Computed values

r2SCAN+rVV10 gives monoclinic CuTh2Te6 (copper thorium telluride) (Pm) a cell volume per atom of 31.2 Å³/atom.

r²SCAN predicts that Mg2Rh2IrBi (P-3m1) has a volumetric mass density of 11.32 g/cc, a cohesive energy of the solid of 4.28 eV/atom and a Fermi-level density of states of 0.51 per eV per atom.

HSE predicts that orthorhombic Mg2TcO4 (magnesium technetium oxide) (Imma) has a theoretical E_g of 3.16 eV.

GGA-PBE gives cubic K2MnBr6 (potassium manganese bromide) (Fm-3m) a total magnetic moment per atom of 0.00 μB per atom.

r²SCAN predicts that hexagonal Mn2SeS (P-6m2) (transition: Néel) has an energy of the spin-disordered state relative to the magnetically ordered state of 90 meV per spin, a local magnetic moment size in the magnetically disordered state relative to the ordered state of 101 % and a pressure change ΔP induced by magnetic disorder of 1.7 GPa.

r2SCAN+U fit to orders, Monte Carlo gives orthorhombic LiCr2O4 (lithium chromium oxide) (Pmc2_1) (transition: Curie) a Curie point from a fit to magnetic orderings of 333 K.

r2SCAN+rVV10 gives monoclinic NaRbB2O4 (P2_1/m) a volumetric mass density of 2.85 g/cc, an E_hull (compound itself excluded from the hull) of 52 meV/atom and a cohesive energy of the solid of 5.66 eV/atom.

r2SCANh predicts that Mg2SnSiP4 (I-42m) has a total magnetic moment per atom of 0.00 μB per atom.

DD-r2SCANH with spin-orbit coupling gives rhombohedral TaPbSrTlO6 (R3) a theoretical E_g of 3.71 eV.

PBE with spin-orbit coupling, by independent particles and with the shift to HSE06's gap gives ZnTe (zinc telluride) (gap: HSE06, wavelength: 589, thickness: 500) an ion-clamped dielectric constant (independent-particle approximation, SOC included) of 7.79.

r2SCAN linear response, Monte Carlo predicts that tetragonal LiFeO2 (lithium iron(III) oxide) (I-42d) (transition: Néel) has a T_N (linear response) of 969 K. Experiment gives LiFeO2 (tetragonal, I41/amd) a Néel temperature of 315 K (approximate).

PBEsol+DMFT at 600 K predicts that monoclinic VPS3 (vanadium phosphorus trisulfide) (C2/m) (double counting: following, kelvin: 600) has a magnetic-ion share of the DOS at whichever edge of that gap has the smaller share of 54 %.

r2SCAN+U predicts that monoclinic Fe3Li3SbO8 (C2/m) has a maximum local magnetic moment of 4.01 Bohr magnetons, a saturation magnetisation μ_0M_s of 0.00 T and an energy of the lowest non-ferromagnetic order relative to the ferromagnetic state of -2 meV per magnetic atom.

r2SCANh predicts that MgBe3Se4 (I-42m) has a theoretical minimum direct band gap of 3.68 eV, a volumetric mass density of 3.96 g/cc and an E_hull (compound itself excluded from the hull) of 55 meV/atom.

GGA-PBE gives L12 Ir3Sc a shear modulus of elasticity of 116.2 GPa and a Young's modulus (Y) of 301 GPa.

r²SCAN gives monoclinic CoNa2GeO4 (Pc) (remark: the magnetic order is undecided) a total magnetic moment per atom of 0.38 μB per atom.